With r2SCAN meta-GGA, we obtain for F6GaPd (space group P-1) (temperature: 300 K) an a-axis lattice thermal conductivity of 9.3 W m-1 K-1, a b-axis lattice thermal conductivity of 8.0 W m-1 K-1 and a lattice part of the thermal conductivity along c of 12 W m-1 K-1.